Simulation summary

Within r²SCAN, Li3VO4 (lithium orthovanadate) (P-43m) is found to have a net magnetization of 0.00 Bohr magnetons per atom.
BaAuSF (P42/ncm) was studied in r²SCAN+rVV10, where its net magnetization equals 0.00 Bohr magnetons per atom.
Within HSE06, cubic distrontium silicide is found to have a net magnetization of 0.00 Bohr magnetons per atom.
Ac2IrTl4In4 (P4/mmm) was studied in r²SCAN, where its net magnetization equals 0.00 Bohr magnetons per atom.